When La<sub>4</sub>NiPt<sub>3</sub>Sn<sub>2</sub> in No. 8 is calculated with MACE-MPA-0 (machine-learned potential), the highest zone-centre vibration of the computed cell is 142.6 cm⁻¹ and the energy of mixing from La2Ni2Sn and La2Pt2Sn in the Cmmm structure is -6.442 meV/atom. We ran SevenNet-0 (machine-learned potential) on CuAg<sub>3</sub>Bi<sub>2</sub>O<sub>6</sub> in No. 7 and found that its highest zone-centre vibration of the computed cell is 543.5 cm⁻¹. We ran PBEsol on K<sub>2</sub>SBr<sub>5</sub>Cl in No. 107 and found that its highest zone-centre vibration of the computed cell is 321.2 cm⁻¹. When Pb<sub>8</sub>Sn<sub>2</sub>Se<sub>3</sub>S<sub>3</sub>Te<sub>4</sub> in No. 38 is calculated with MACE-MPA-0 (machine-learned potential), the highest zone-centre vibration of the computed cell is 232.9 cm⁻¹. When Na<sub>3</sub>GaH<sub>6</sub> in No. 225 is calculated with SG4, the highest zone-centre vibration of the computed cell is 1635 cm⁻¹, the Poisson's ratio (Hill average) is 0.377, the longitudinal speed of sound in a polycrystal is 4.481 km/s, the transverse speed of sound in a polycrystal is 1.993 km/s and the elastic Debye temperature is 295.7 K. We ran PET-MAD-S 1.6 (machine-learned potential) on LaPt<sub>3</sub>Au in No. 44 and found that its highest zone-centre vibration of the computed cell is 191.8 cm⁻¹. We ran SevenNet-0 (machine-learned potential) on Hf<sub>8</sub>FeCoZn<sub>2</sub> in No. 139 and found that its highest zone-centre vibration of the computed cell is 147.2 cm⁻¹ and its energy of mixing from Hf4FeZn and Hf4CoZn in the P4/mmm structure is -2.119 meV/atom. We ran PBEsol on K<sub>2</sub>NaUCl<sub>6</sub> in No. 225 and found that its highest zone-centre vibration of the computed cell is 288.8 cm⁻¹ and its largest spin moment on one atom is 2.613 μB. When Pb<sub>6</sub>STe<sub>2</sub>Se<sub>3</sub> in No. 12 is calculated with GFN1-xTB (tight binding), the highest zone-centre vibration of the computed cell is 243.8 cm⁻¹ and the energy of mixing from Pb6STe5 and Pb6SSe5 in the C2/m structure is -7.661 meV/atom. When SrSiBi2O8 in P-3 is calculated with PET-OMAD-S (machine-learned potential), the highest zone-centre vibration of the computed cell is 718.2 cm⁻¹. We ran PET-OMAD-S (machine-learned potential) on monoclinic Cd2Pb4TeSSe4 in C2, No. 5 and found that its highest zone-centre vibration of the computed cell is 184.9 cm⁻¹ and its energy of mixing from Pb2CdSSe2 and Pb2CdTeSe2 in the Imm2 structure is 0.545 meV/atom. When KTlInF7 in Amm2 is calculated with PET-MAD-S 1.6 (machine-learned potential), the highest zone-centre vibration of the computed cell is 532.1 cm⁻¹. We ran MACE-MPA-0 (machine-learned potential) on Sr<sub>4</sub>TaSbN<sub>2</sub>O<sub>6</sub> in No. 38 and found that its highest zone-centre vibration of the computed cell is 889.3 cm⁻¹ and its energy of mixing from Sr2TaNO3 and Sr2SbNO3 in the Cmcm structure is -16.78 meV/atom. We ran SevenNet-0 (machine-learned potential) on LaScO<sub>2</sub>S in No. 63 and found that its highest zone-centre vibration of the computed cell is 610.3 cm⁻¹. When PbMgAsO<sub>4</sub>Cl in No. 15 is calculated with SevenNet-l3i5 (machine-learned potential), the highest zone-centre vibration of the computed cell is 737.7 cm⁻¹. When SnGe<sub>7</sub>S<sub>2</sub>Se<sub>4</sub>Te<sub>2</sub> in No. 107 is calculated with PET-OMat-S (machine-learned potential), the highest zone-centre vibration of the computed cell is 249.3 cm⁻¹. When Ag4TaVP2O12 in Cm is calculated with PET-MAD-S 1.6 (machine-learned potential), the highest zone-centre vibration of the computed cell is 1051 cm⁻¹. When LaYBiSc<sub>3</sub>O<sub>9</sub> in No. 8 is calculated with SevenNet-0+D3(BJ) (machine-learned potential), the highest zone-centre vibration of the computed cell is 621.6 cm⁻¹ and the energy of mixing from LaY2Sc3O9 and LaBi2Sc3O9 in the Cm structure is -1.943 meV/atom. We ran MACE-MPA-0 (machine-learned potential) on Lu4Te3S2O2 in C2 and found that its highest zone-centre vibration of the computed cell is 556.6 cm⁻¹. When Ta<sub>2</sub>NbSe<sub>12</sub>I in No. 114 is calculated with PET-OMat-S (machine-learned potential), the highest zone-centre vibration of the computed cell is 303.3 cm⁻¹. We ran PET-OMat-S+D3(BJ) (machine-learned potential) on AlCl3 in R-3 and found that its highest zone-centre vibration of the computed cell is 441.4 cm⁻¹. When SnPb<sub>7</sub>S<sub>2</sub>Se<sub>4</sub>Te<sub>2</sub> in No. 139 is calculated with PBEsol, the highest zone-centre vibration of the computed cell is 196.4 cm⁻¹. When Ag<sub>7</sub>AuAl<sub>6</sub> in No. 38 is calculated with SevenNet-0 (machine-learned potential), the highest zone-centre vibration of the computed cell is 266.5 cm⁻¹. When Ca<sub>6</sub>Sc<sub>2</sub>Cu<sub>3</sub>Au<sub>5</sub> in No. 107 is calculated with SevenNet-0 (machine-learned potential), the highest zone-centre vibration of the computed cell is 191.5 cm⁻¹ and the energy of mixing from Ca3ScAu4 and Ca3ScCu4 in the P4/mmm structure is 0.794 meV/atom. When Pd<sub>2</sub>TeSeO<sub>6</sub> in No. 8 is calculated with r2SCAN+rVV10, the highest zone-centre vibration of the computed cell is 792.0 cm⁻¹. When BaPb2Sc4O9 in R-3m is calculated with MACE-MPA-0+D3(BJ) (machine-learned potential), the highest zone-centre vibration of the computed cell is 711.1 cm⁻¹. We ran MACE-MPA-0 (machine-learned potential) on CaSn<sub>2</sub>Ge<sub>2</sub>O<sub>9</sub> in No. 5 and found that its highest zone-centre vibration of the computed cell is 798.4 cm⁻¹ and its energy of mixing from CaGe4O9 and CaSn4O9 in the C2 structure is 39.68 meV/atom. We ran PET-OMat-S (machine-learned potential) on ZrFeNi<sub>2</sub>Pd<sub>2</sub> in No. 44 and found that its highest zone-centre vibration of the computed cell is 357.7 cm⁻¹. We ran SevenNet-l3i5 (machine-learned potential) on Ba<sub>2</sub>LaRuS<sub>2</sub>O<sub>4</sub> in No. 139 (remark: not the ground state) and found that its highest zone-centre vibration of the computed cell is 595.1 cm⁻¹. When Cs<sub>2</sub>KMoBr<sub>4</sub>Cl<sub>2</sub> in No. 139 is calculated with MACE-MPA-0+D3(BJ) (machine-learned potential), the highest zone-centre vibration of the computed cell is 319.3 cm⁻¹. When PbSn5Se2S4 in C2 is calculated with PET-MAD-S 1.6 (machine-learned potential), the highest zone-centre vibration of the computed cell is 207.8 cm⁻¹. When HfSnGeSiO<sub>8</sub> in No. 44 is calculated with SevenNet-l3i5 (machine-learned potential), the highest zone-centre vibration of the computed cell is 834.6 cm⁻¹.